CoNi2Si6 (space group No. 164), (11-20) surface, 5.7 Å slab; DFT-LDA (remark: doubtful); density of states within about 0.2 eV of the Fermi energy: 0.501 states/eV per atom
Ge5Si2C3 (space group No. 160), (11-20) surface, 6.9 Å slab; PET-OMat-S (machine-learned potential); γ_surf: 0.65 J m-2
ZrSSe (space group No. 156), ultrathin sheet, 5 monolayers; HSE06@PBE (remark: doubtful); electron affinity (EA): 5.02 eV
Si3GeSn2 (space group No. 44); PET-OMAD-S (machine-learned potential); Debye temperature from elastic constants: 303.7 K
In3Ga2AlN6 (space group Cm), Hg substituting for Ga (site 1 of 2), 1 in 6; BLYP+D3 (remark: doubtful: it includes the strain energy of another functional's geometry); energy of substitution: 3.79 eV
L10 NiFe (space group No. 123), (110) surface, 5.2 Å slab; DFT (PBEsol); γ_surf: 2.73 J m-2
Li3LaCSe (space group P3m1); DFT (PBEsol); electron band mass: 0.70 m₀
MnCdPI (space group No. 156), (11-20) surface, 7.8 Å slab; DFT (PBE) (remark: doubtful: the cells may differ in a second way, such as a distortion that only some of them made, so their differences needn't come from the stated change); density of states within about 0.2 eV of the Fermi energy: 0.283 states/eV per atom; spin polarization ratio near the Fermi energy: -9.08 %; maximum site-projected spin moment: 2.799 μB
calcium diazenide (space group No. 139), C_{N} defect, site fraction 1/16; r2SCAN meta-GGA; a-axis lattice constant: 3.596 Å; length of lattice vector c: 5.991 Å; mean dopant–nearest-neighbour distance: 1.205 Å; relative change in volume per atom: 1.422 %
K9Te3H2F (space group No. 164); PET-MAD-S 1.6 (machine-learned potential); compression modulus: 19 GPa
CrSBr (space group Pmmn), sheet, 2 layers; rev-vdW-DF2; IP: 5.89 eV
IrSbS (space group No. 31), (100) surface, 5.8 Å slab; DFT-LDA; γ_surf: 1.71 J m-2
SrCaTi2O6 (space group I-42m), (100) surface, 10.9 Å film; r2SCAN meta-GGA; IP: 6.50 eV
sinoite (disilicon dinitride oxide), (110) surface, 9.4 Å slab; r2SCAN+rVV10; electron affinity (EA): 2.70 eV
ScPb2BiO6 (space group Amm2); DFT (PBEsol); cell volume per atom: 14.6 Å^3/atom
Hf2Ti3CN4 (space group No. 166), W_{Ti} defect (site 2 of 2), site fraction 1/12; DFT (PBEsol); density of states within about 0.4 eV of the Fermi energy: 0.363 states/eV per atom
Hf3Ge3N8 (space group R3); DFT (PBEsol); a-axis lattice constant: 9.975 Å; length of lattice vector c: 6.423 Å
SnSi2CGe2 (space group No. 1), Ga_{Sn} defect (next to 2 C and 2 Ge), site fraction 1/6; DFT (PBEsol); density of states within about 0.4 eV of the Fermi energy: 0.171 states/eV per atom
CdZnO2 (space group P3m1); HSE06 hybrid DFT; calculated max. energy gap near E_F: 1.247 eV; calculated E_gap (HOMO-LUMO): 1.247 eV
bcc gold, (111) surface, 8.4 Å slab; EAM (force field); γ_surf: 1.12 J m-2 [experiment: Au (Fm-3m): mean surface energy 1.4 J/m² (solid-vapor)]
Cu3Au-type MnPt3, (111) surface, 8.9 Å slab; DFT-LDA; average nearest-neighbor distance ⟨d_NN⟩: 2.669 Å; film thickness (nucleus to nucleus): 6.667 Å; shortest nearest-neighbor distance: 2.643 Å
NaLiAsPN4 (space group No. 82), (100) surface, 12.4 Å slab; DFT (PBE) (remark: doubtful: it includes the strain energy of another functional's geometry); γ_surf: 1.55 J m-2
GaAlN2 (space group R-3m), (11-20) surface, 8.8 Å film; DFT (PBEsol); calculated band-gap energy: 0.45 eV
PtSeTe (space group No. 8), Br_{Te} defect (site 1 of 3), site fraction 1/9; PET-OMat-S (machine-learned potential); energy of substitution: 0.27 eV
SrIn2Ag (space group P4/mmm); DFT (PBEsol); density of states within about 0.4 eV of the Fermi energy: 0.380 states/eV per atom
RuIn3 (space group No. 136), (001) surface, 10.8 Å slab; r2SCAN meta-GGA; average nearest-neighbor distance ⟨d_NN⟩: 2.678 Å; film thickness (nucleus to nucleus): 10.58 Å; shortest nearest-neighbor distance: 2.638 Å
HfTiS4 (space group No. 15), ultrathin sheet, 2 monolayers; PBE+D3(BJ); cleavage energy: 0.48 J m-2
B2 LiPd, (110) surface, 8.3 Å slab; revPBE; γ_surf: 0.85 J m-2
TiGeO4 (space group No. 113), neutral Va_{O} defect (next to 2 Ge and 1 Ti), 24-atom supercell; HSE06 hybrid DFT; calculated max. energy gap near E_F: 1.701 eV; calculated E_gap (HOMO-LUMO): 1.701 eV
2H-SiC (space group P63mc), (10-10) surface, 16.0 Å film, hydrogen-capped; DFT (PBEsol); calculated band-gap energy: 2.36 eV [experiment: bulk SiC (2H, P63mc): band gap 3.2 eV]
Co3Ge2SeS (space group No. 160); DFT (PBEsol); density of states within about 0.4 eV of the Fermi energy: 0.608 states/eV per atom
In4AsP2Sb (space group No. 111); PET-MAD-S 1.6 (machine-learned potential); longitudinal acoustic velocity (polycrystalline average): 4.157 km s⁻¹; polycrystalline shear wave velocity: 2.197 km s⁻¹; Debye temperature from elastic constants: 239.3 K